Compound, Symmetry, Case, Theory, Result
ordered Sc0.75Ga0.25N, P4/mmm, shear strain of +2.4% between the [100] and [001] directions, PBEsol, strain energy 3.080 meV atom⁻¹; shear component of the stress tensor 3.805 GPa
TaNbVN3, P3m1, uniaxially strained by +3% along [0001], LDA, unit cell dimension a 2.836 Å; cell length c 8.529 Å; density 10.26 g/cm3; nearest-neighbor distance averaged over all atoms 2.151 Å; shortest center-to-vertex distance in the V coordination polyhedron 2.098 Å; maximum first-shell V–neighbour separation r_max 2.105 Å
Ag2MnNiO4, C2/c, -, PBE+U, net magnetization 0.3 μB per atom
Ba2ScSbO6, Fm-3m, -, r2SCAN, VRH shear modulus G 100.6 GPa; VRH Young's modulus 247.8 GPa